At the ωB97M-V//ωB97X-D3(BJ) level, gaseous CrCp(OH) (name: (cyclopentadienyl)(hydroxo)chromium) shows a Cr 3d character of the vertically ionized orbital of 54 %, a C 2p character of the vertically ionized orbital of 36 %, an O 2p character of the vertically ionized orbital of 6 % and a √⟨r²⟩ of the orbital emptied upon vertical ionization of 1.6 Å.